DFT results

Crystal & Case & Functional & Remark & Result \\
\hline
O-MoCl$_4$*-bearing amorphous SiO$_2$ surface with 4.1 OH per nm², made by O-H* + MoCl$_5$ → O-MoCl$_4$* + HCl & reaction MoCl4* + H2 → MoHCl3* + HCl, supercell area 1.45 nm², p$_{gas}$ = 10 Pa & transition-state theory on HSE06-D3(BJ)//r²SCAN+rVV10 & not checked against measurements; from a constrained structure, not a true saddle; one patch of a glass that a learned potential made; the precursor's own reaction is doubtful; the slab has a lower form; with estimated vibrations & log10 of the site-normalised net rate (s⁻¹) at 150 °C, parallel reactions not considered -4.7; log10 of the site-normalised net rate (s⁻¹) at 250 °C, parallel reactions not considered -3.1; log10 of the site-normalised net rate (s⁻¹) at 350 °C, parallel reactions not considered -1.9; log10 of the site-normalised net rate (s⁻¹) at 450 °C, parallel reactions not considered -1.1 \\
clean (110) facet of W & reaction HfCl4 → HfCl3* + Cl* at a full inhibitor layer of ethanethiol (bound by EtSH → C2H5S* + ½ H2; 6.1 per nm²), supercell area 1.48 nm², p$_{gas}$ = 10 Pa & transition-state theory on r²SCAN+rVV10 & not checked against measurements; a product has no bond to the surface, and might desorb; an unconfirmed saddle; other bonds change too; the inhibitors move aside, over an unknown barrier; the product can fall back, so it assumes a further step that takes 1 s; with estimated vibrations & log10 of the site-normalised net rate (s⁻¹) at 150 °C, parallel reactions not considered -1.0; log10 of the site-normalised net rate (s⁻¹) at 250 °C, parallel reactions not considered -3.5; log10 of the site-normalised net rate (s⁻¹) at 350 °C, parallel reactions not considered -5.1 \\
NH$_2$/NH-terminated amorphous Si$_3$N$_4$ (4.3 NH$_2$/nm², 4.3 NH/nm²) & reaction [C4H10N]H* + HfCp(NMe2)3 → [C4H10N]Hf(C5H5)(NMe2)2* + HNMe2 (HfCp(NMe2)3 = (cyclopentadienyl)tris(dimethylamido)hafnium) at a full inhibitor layer of butylamine (bound by BuNH2 → C4H11N*; 1.7 per nm²), less one molecule per cell,, supercell area 1.16 nm², p$_{gas}$ = 10 Pa & transition-state theory on r²SCAN+rVV10 & not checked against measurements; its edge-sharing tetrahedra may be unusually reactive; one patch of a glass that a learned potential made; the slab has a lower form; with estimated vibrations & log10 of the site-normalised net rate (s⁻¹) at 150 °C, parallel reactions not considered 2.4; log10 of the site-normalised net rate (s⁻¹) at 250 °C, parallel reactions not considered 1.3; log10 of the site-normalised net rate (s⁻¹) at 350 °C, parallel reactions not considered 0.5 \\
clean (0001) facet of Ru & reaction Ru(dmbd)(CO)3 → Ru(dmbd)(CO)2* + CO* (Ru(dmbd)(CO)3 = tricarbonyl(2,3-dimethylbutadiene)ruthenium) at a full inhibitor layer of aniline (bound by aniline → C6H6N* + ½ H2; 1.9 per nm²), supercell area 1.57 nm², p$_{gas}$ = 10 Pa & transition-state theory on r²SCAN+rVV10 & not checked against measurements; from a constrained structure, not a true saddle; the rate leaves out the wait in a deeper state, so may be far too fast; the top may be a constrained point on the way into the layer; with estimated vibrations & log10 of the site-normalised net rate (s⁻¹) at 150 °C, parallel reactions not considered 2.5; log10 of the site-normalised net rate (s⁻¹) at 250 °C, parallel reactions not considered 1.5; log10 of the site-normalised net rate (s⁻¹) at 350 °C, parallel reactions not considered 0.9 \\